{"formula": "H-saturated Ge(100)-(2×1) dimer surface, one H per dimer atom", "case": "reaction Ge-H* + AlMe3 → Ge-Me* + AlHMe2 (ligand's swap with surface hydrogen), lateral cell area of 1.28 nm²", "xc": "transition-state theory on rev-vdW-DF2//r²SCAN+rVV10", "remark": "not checked against measurements", "log10 of the rate coefficient in s⁻¹ for crossing the barrier out of the adsorbed state at 300 °C": 3.7, "log10 of the rate coefficient in s⁻¹ for crossing the barrier out of the adsorbed state at 400 °C": 4.9}
{"formula": "O_i near the m-HfO2(001)/a-SiO2 interface", "case": "0.3 Å into the monoclinic HfO2 from interface 2, bonded to 2 Si at charge +2, bonded to 2 Si at charge -2", "xc": "HISS", "remark": "one site in one model; the defect moves or rebonds away from this site; the same calculation in HSE06 missed its lab check", "defect effective U parameter centered on charge state -1 [eV]": -0.52}
{"formula": "transfer of one hydrogen atom from CH3CH2OH* to the surface, leaving CH2CH2OH*, on Rh(111) initially covered with 1.9 EtCp groups/nm²", "case": "lateral cell area: 1.57 nm²", "xc": "r²SCAN+rVV10//rev-vdW-DF2", "remark": "the same calculation in rev-vdW-DF2 missed its lab check on clean surfaces' barriers; the slab's lower magnetic state isn't used", "barrier height from the adsorbed reactant to the transition state [eV]": 0.67, "activation energy of the reverse reaction from the separately adsorbed products [eV]": 0.83}
{"formula": "bare ZrN(100) surface", "case": "ordered monolayer of the carboxylic acid C7H6O2 (R-COOH → RCOO* + ½ H2, R = phenyl)", "xc": "optB88-vdW on rev-vdW-DF2 geometries", "remark": "not checked against measurements; a small difference, which magnifies errors", "ΔE per added molecule (3.18 → 3.82 molecules/nm², ΔE < 0 favorable) [eV]": -4.1, "ΔE per added molecule (3.82 → 4.77 molecules/nm², ΔE < 0 favorable) [eV]": -4.1}
{"formula": "clean Cu(110)", "case": "band of the Mo-O stretch of O bonded to two Cu and Mo (one mode per cell) at the reacting site after the step MoO2Cl2 → MoO2Cl* + Cl*, A_cell = 1.1 nm²", "xc": "rev-vdW-DF2", "remark": "such values missed their lab check in r2SCAN+rVV10; the product may have lower forms", "harmonic vibrational frequency [1/cm]": 723}
{"formula": "Al3Y", "sg": "P6_3/mmc, no. 194", "case": "randomly distributed Y vacancies, defect-to-lattice-site ratio 6.2:100, corresponding to 25% of the yttrium positions", "xc": "DFT (PBEsol)", "remark": "a cell changed shape, which a film might not allow", "minimum interatomic distance r_min for Y-Y pairs [angstrom]": 3.91, "smallest separation between any yttrium atom and its nearest aluminum neighbour [angstrom]": 2.89, "minimum interatomic distance r_min for Al-Al pairs [angstrom]": 2.66}
{"formula": "MoSi2", "sg": "I4/mmm, no. 139", "case": "Re diffusing by the vacancy mechanism, replacing molybdenum, with a molybdenum-site vacancy as its partner", "xc": "optB86b-vdW on r²SCAN geometries", "remark": "not checked against measurements; a structure wasn't relaxed in its final electronic state; an upper bound; activation energies built on it missed their lab check", "barrier to migration parallel to the (001) plane [eV]": 6.04, "upper bound on the barrier to 3D long-range migration, Em [eV]": 8.65, "maximum saddle-point energy of the dopant-moving jumps, with the lowest dopant–vacancy pair as zero [eV]": 6.04}
{"formula": "Ni2Al3", "sg": "P-3m1, no. 164", "case": "In impurity, rich limits from the elemental reference phases or the onset of spontaneous vacancy formation, neglecting secondary compound phases", "xc": "DFT (r2SCAN)", "remark": "this method missed its lab check; this route is in doubt", "equilibrium activation energy for diffusion by the Ni vacancy mechanism, relative to its most stable site (Ni-rich limit) [eV]": 6.78, "activation energy for Al-vacancy-mediated diffusion at equilibrium under Ni-rich conditions, referenced to the most stable site [eV]": 2.87, "activation energy for Ni-vacancy-mediated diffusion at equilibrium under Al-rich conditions, referenced to the most stable site [eV]": 2.53, "equilibrium activation energy for diffusion by the Al vacancy mechanism, relative to its most stable site (Al-rich limit) [eV]": 3.93}
{"formula": "low-cristobalite SiO2(101) with 4.9 single silanol groups per square nanometre", "case": "reaction O-SbCl2* + H → O-SbCl* + HCl (ligand's removal by a hydrogen atom; following O-H* + SbCl3 → O-SbCl2* + HCl; the grafted Sb is bonded to one O of the surface), lateral cell area of 1.63 nm²", "xc": "ωB97M-V//r²SCAN+rVV10 with a CCSD(T) cluster correction", "remark": "not checked against measurements", "activation energy from the adsorbed state [eV]": 0.27, "transition-state energy relative to the separated reactants [eV]": 0.28, "Ea,rev (from adsorbed products) [eV]": 1.39, "overall kinetic barrier for reaction and desorption (largest cumulative climb between any state and a later one) [eV]": 0.36}
{"formula": "an extra La atom in amorphous Ta40W35Si25", "case": "relaxed from the largest voids, mean over sites", "xc": "DFT (r2SCAN)", "remark": "this method missed its lab check; a learned potential made the glass; the glass settled further at some sites; single hops understate the barrier to diffusion", "lowest single-hop migration barrier [eV]": 3.09, "E_sol(TS) of the lowest-barrier hop, ref. bulk La [eV]": 6.43}
{"formula": "polar orthorhombic (Pca21) ZrO2", "case": "clamped to the polar phase's (101) plane at -2% biaxial strain, in its own lowest orientation", "xc": "HSE06 on r²SCAN+rVV10 geometries", "remark": "not checked against measurements", "energy referenced to the polar Pca21 film [meV per formula unit]": 0.0}
{"formula": "an extra Ca atom in phosphosilicate glass with one P to eight Si", "case": "charge +2, Fermi level at mid-gap, mean over cells' lowest sites", "xc": "DD-PBE0 on r²SCAN geometries", "remark": "not checked against measurements; the glass is a bond-switching model", "solution energy relative to a free calcium atom [eV]": -5.30}